rev-vdW-DF2 gives the band of the Si-O stretch of OH bonded to Si (mixed with the motion of the slab's own bonds; 2 modes per cell) at the reacting site before the step O-H* + HfCl4 → O-HfCl3* + HCl on SiO2(101) (α-cristobalite) terminated by 2.4 OH and 2.4 trimethylsilyloxy groups per nm² (cell covering 1.6 square nanometres) (remark: not checked against measurements; one of several forms of this termination) an IR intensity per cell with the field normal to the surface of 18 km/mol.